{"compound": "C7H15NO5", "space_group": "P21, #4", "method": "r2SCAN+rVV10", "NN H–O separation [Å]": 0.97, "NN H–N separation [Å]": 1.03, "NN C–H separation [Å]": 1.09, "NN C–O separation [Å]": 1.26}
{"compound": "Nb2Se9", "space_group": "P-1, #2", "method": "r2SCAN+rVV10", "average QTAIM atomic volume of Nb [Å³]": 13.0, "average QTAIM atomic volume of Se [Å³]": 28.6}